First-principles data

Task: estimate the r2SCAN+rVV10 result for Ga$_{2}$S$_{2}$ClI (Pmm2).
Answer: volume 24 A^3/atom

Task: estimate the r2SCAN result for AgCuF$_{6}$ (P312).
Answer: cell length a 4.865 Å, mass density 4.926 g cm⁻³ and mean NN distance 1.904 Å

Task: estimate the r2SCAN+rVV10 result for Y$_{4}$SeS$_{2}$ (R$\bar{3}$m).
Answer: volume 24 A^3/atom

Task: estimate the r2SCAN result for Ba$_{4}$Mg$_{4}$AlGa$_{3}$ (I4mm) (-0.75% [110] uniaxial strain).
Answer: avg. transverse strain ε$_{T}$ 0.272 %

Task: estimate the MACE-MPA-0 (machine-learned potential) result for Na2LiNiH6 (Fm-3m).
Answer: volume 9 A^3/atom

Q: What does PET-MAD-S 1.6 (machine-learned potential) give for Hf$_{2}$WC$_{2}$N (Imm2)?
A: The volume is 12 A^3/atom.

Task: estimate the r2SCAN result for IrGa$_{2}$O$_{6}$ (Pnnm).
Answer: cell length a 4.501 Å, lattice parameter b 5.165 Å, lattice constant c 8.357 Å, mass density 7.311 g cm⁻³, mean NN distance 1.933 Å and shortest bond length from Ir to its first coordination sphere 1.925 Å

Task: estimate the PBEsol result for Hf$_{2}$FeSi (Amm2).
Answer: D(E) averaged from about 0.2 eV below to about 0.2 eV above E$_{F}$ 0.618 states/eV per atom, mean Fermi velocity ⟨v$_{F}$⟩ 2.742 10⁵ m/s and energy difference ΔE with respect to the Cmcm phase 17.10 meV per atom

Q: What does HSE06+D3(BJ) give for HfH$_{2}$Se$_{2}$ (C2/m)?
A: The computed energy gap is 1.3 eV.

Task: estimate the LAK result for Hf$_{2}$Rh$_{2}$Zn (Immm).
Answer: D(E) averaged from about 0.2 eV below to about 0.2 eV above E$_{F}$ 0.653 states/eV per atom

Task: estimate the r2SCAN result for Ta3Zr2CN4 (P3m1).
Answer: volume 11 A^3/atom

Q: What does PBEsol give for Ag$_{3}$NbS$_{3}$Te (R3m)?
A: The conduction-band effective mass is 1.26 m_0.

Q: What does PBEsol give for Ni$_{4}$Co$_{2}$AuIn$_{3}$ (Pm) (-0.75% isotropic strain within the (001) plane)?
A: The D(E) averaged from about 0.2 eV below to about 0.2 eV above E$_{F}$ is 1.062 states/eV per atom, the spin polarization around the Fermi energy is -54.71 %, the largest on-site spin moment is 1.833 Bohr magnetons, the elastic strain energy is 0.647 meV per atom and the average in-plane normal stress (+ tensile, − compressive) is -0.969 GPa.

Q: What does r2SCAN give for YAuTe2 (R-3m)?
A: The E$_{form}$ is -0.8 eV atom⁻¹.

Q: What does r2SCAN give for MgGaSiN3 (Cc)?
A: The mass density is 4.182 g cm⁻³, the mean NN distance is 1.821 Å, the cell length a is 9.506 Å, the lattice parameter b is 5.498 Å, the lattice constant c is 4.988 Å and the β (conventional cell) is 90.06 deg.

Q: What does r2SCAN give for SnSb$_{3}$ (R$\bar{3}$m) (+1% [11$\bar{2}$0] uniaxial strain)?
A: The cell length a is 8.624 Å, the lattice constant c is 11.39 Å, the mass density is 6.532 g cm⁻³, the mean NN distance is 2.903 Å, the shortest bond length from Sn to its first coordination sphere is 2.983 Å and the maximum first-shell Sn–neighbour separation r$_{max}$ is 3.313 Å.

Task: estimate the HSE06 result for Ga2AlP2As (I4/mmm).
Answer: D(E) averaged from about 0.2 eV below to about 0.2 eV above E$_{F}$ 0.355 states/eV per atom

Q: What does r2SCAN give for Mn2Ga3 (P4/m) (spins ferromagnetic)?
A: The net magnetic moment μ is 1.2 Bohr magnetons per atom.

Q: What does PBEsol give for Pt$_{4}$CuZn$_{3}$ (I4/mmm)?
A: The D(E) averaged from about 0.2 eV below to about 0.2 eV above E$_{F}$ is 0.271 states/eV per atom.

Q: What does HLE17 give for C$_{13}$H$_{16}$Ru (P2$_{1}$2$_{1}$2$_{1}$) (pressurized to 8 GPa)?
A: The conduction-band effective mass is 4.79 m_0.

Q: What does RPA@r2SCAN give for ZnZrN2 (I41/amd) (remark: doubtful: it includes the strain energy of another functional's geometry)?
A: The E$_{form}$ is -1.0 eV atom⁻¹.

Task: estimate the PBEsol result for W5CoRu5Pt (Imm2).
Answer: D(E) averaged from about 0.4 eV below to about 0.4 eV above E$_{F}$ 0.858 states/eV per atom

Q: What does N12 give for C$_{10}$H$_{8}$P$_{3}$O$_{6}$V (C2) (remark: doubtful: it includes the strain energy of another functional's geometry)?
A: The E$_{form}$ is -0.4 eV atom⁻¹.

Task: estimate the r2SCAN result for TiPtIn (P63/mmc).
Answer: mass density 11.39 g cm⁻³, mean NN distance 2.719 Å, cell length a 4.623 Å, lattice constant c 5.634 Å and ⟨d$_{NN}$⟩ (In site, 11-fold coordination) 2.886 Å